DFT results

bare tungsten (110) substrate, band of the C-O stretch of O bonded to C and two W (the lower in wavenumber of 2 such; one mode per cell) at the reacting site after the step Mo(CO)6 → Mo(CO)5* + CO*, cell covering 1.1 square nanometres by PBEsol (remark: the product may have lower forms) => mean length of the stretching bonds 1.395 Å
SiO₂ (amorphous, surface OH: 4.1 nm⁻²), band of the Si-O stretch of OH bonded to Si (mixed with the motion of the slab's own bonds; the lower in wavenumber of 2 such; 2 modes per cell) at the reacting site after the step O-H* + O-HfBr3* → (O)2HfBr2* + HBr (earlier: HfBr4 binds at O-H and loses Br as HBr), cell covering 1.5 square nanometres by PBEsol (remark: one small patch, and a learned potential made the glass; the product may have lower forms) => mean length of the stretching bonds 1.627 Å
β-Si₃N₄(0001) functionalized with NH₂ at 6.0/nm² and NH at 6.0/nm², band of the less bonded N-H stretch of hydrogen-bonded NH2 bonded to Hf and Si (one mode per cell) at the reacting site before the step N-HfCl2(NH2)* + NH3 → N-HfCl(NH2)2* + HCl (earlier: HfCl4 binds at N-H and loses Cl as HCl, then NH3 replaces the grafted group's Cl with NH2, releasing HCl), cell covering 1.5 square nanometres by rev-vdW-DF2 => mean length of the stretching bonds 1.024 Å
bare molybdenum (110) substrate, band of the symmetric Mo-N stretch of NH bonded to C and two Mo (mixed with the skeletal bend at C bonded to two C, Mo and N; one mode per cell) at the reacting site after the step aniline → NHPh* + H* (aniline dissociates at a bond to H), cell covering 1.1 square nanometres by PBEsol (remark: the product may have lower forms) => mean length of the stretching bonds 2.209 Å
H-terminated Si(100)-(2×1) (one H per dimer atom), band of the C-H stretch of CH2 bonded to C and N (the highest in wavenumber of 4 such; one mode per cell) at the reacting site after the step Si-H* + Hf(NEt2)4 → Si-Hf(NEt2)3* + HNEt2, cell covering 1.2 square nanometres by r²SCAN+rVV10 (remark: the product may have lower forms) => mean length of the stretching bonds 1.094 Å, Cartesian force constant between the bond's two atoms (along the bond) 29.1 eV/Å²
bare Ir(111), band of the C-C stretch of CH bonded to two C and Ru (the higher in wavenumber of 2 such; 2 modes per cell) at the reacting site after the step RuCp2 → Ru(C5H5)* + C5H5*, 1.0 nm² cell by PBEsol (remark: the product may have lower forms) => mean length of the stretching bonds 1.429 Å
pristine (0001) facet of alpha-Al₂O₃, band of the symmetric C-H stretch of CH3 bonded to N (2 modes per cell) at the reacting site after the step SiMe2(NMe2)2 → SiMe2(NMe2)* + NMe2*, cell covering 1.4 square nanometres by PBEsol (remark: other bonds also changed, which the equation doesn't show; the product may have lower forms) => mean length of the stretching bonds 1.104 Å
hydroxylated m-HfO₂(1̄11) surface (OH coverage: 2.3 nm⁻² terminal, 2.3 nm⁻² bridging), band of the O-H stretch of OH bonded to Hf (one mode per cell) at the reacting site before the step O-H* + ZrCl4 → O-ZrCl3* + HCl, cell covering 1.3 square nanometres by PBEsol => mean length of the stretching bonds 0.972 Å
clean germanium (100) surface with p(2×2) dimer buckling, band of the symmetric C-H stretch of CH3 bonded to N (one mode per cell) at the reacting site after the step SiMe3(NMe2) → SiMe3* + NMe2*, cell covering 1.3 square nanometres by r²SCAN+rVV10 (remark: the product may have lower forms) => mean length of the stretching bonds 1.102 Å, Cartesian force constant between the bond's two atoms (along the bond) 27.0 eV/Å²
Ru(0001), with a quarter layer of O in hcp hollows (2×2), band of the symmetric C-H stretch of CH3 bonded to C (one mode per cell) at the reacting site after the step ZnEt2 → ZnEt* + Et*, 1.0 nm² cell by PBEsol (remark: the product may have lower forms) => mean length of the stretching bonds 1.105 Å
hydroxylated MgO(111), with 13.1 bridging OH per nm², band of the antisymmetric Mg-O stretch of O bonded to Hf and three Mg (one mode per cell) at the reacting site after the step O-H* + Hf(NMe2)4 → O-Hf(NMe2)3* + HNMe2, 0.9 nm² cell by r²SCAN+rVV10 (remark: the product may have lower forms) => mean length of the stretching bonds 2.022 Å, Cartesian force constant between the bond's two atoms (along the bond) 3.7 eV/Å²
hydroxylated hexagonal La₂O₃(0001) with 10.0 × 10¹⁴ OH per cm², band of the Hf-O stretch of O bonded to Hf and three La (mixed with the La-O stretch of O bonded to Hf and three La; one mode per cell) at the reacting site before the step O-HfCl3* + H2O → O-HfCl2(OH)* + HCl (earlier: HfCl4 binds at O-H and loses Cl as HCl), cell covering 1.2 square nanometres by r²SCAN+rVV10 (remark: one of several forms of this termination) => mean length of the stretching bonds 1.952 Å, Cartesian force constant between the bond's two atoms (along the bond) 15.9 eV/Å², share of the named motion in the band 57 %
bare cobalt (0001) substrate, band of the Co-C stretch of CH bonded to two C and Co (mixed with the motion of the slab's own bonds; one mode per cell) at the reacting site after the step aniline → NHPh* + H* (aniline dissociates at a bond to H), cell covering 0.8 square nanometres by PBEsol (remark: the product may have lower forms) => mean length of the stretching bonds 1.977 Å
hydroxylated (1̄11) surface of monoclinic ZrO₂ with 4.5 bridging OH groups per nm², band of the Hf-O stretch of O bonded to Hf and Zr (one mode per cell) at the reacting site after the step O-HfCl3* + H2O → O-HfCl2(OH)* + HCl (earlier: HfCl4 binds at O-H and loses Cl as HCl), cell covering 1.3 square nanometres by PBEsol (remark: the product may have lower forms) => mean length of the stretching bonds 1.919 Å
InGaZnO₄ (amorphous, surface OH: 6.9 nm⁻²), band of the W-F stretch of F bonded to W (mixed with the bend of OH bonded to two Zn; the lower in wavenumber of 2 such; one mode per cell) at the reacting site before the step O-H* + O-WF5* → (O)2WF4* + HF (earlier: WF6 binds at O-H and loses F as HF), cell covering 1.2 square nanometres by rev-vdW-DF2 (remark: one small patch, and a learned potential made the glass) => mean length of the stretching bonds 1.924 Å
clean AlN(101̄0), band of the antisymmetric C-H stretch of CH3 bonded to N (mixed with the C-H stretch of CH3 bonded to N; the 2nd highest in wavenumber of 3 such; 7 modes per cell) at the reacting site after the step Hf(NMe2)4 → Hf(NMe2)3* + NMe2*, cell covering 0.9 square nanometres by HSE06-D3(BJ) (remark: the product may have lower forms) => mean length of the stretching bonds 1.097 Å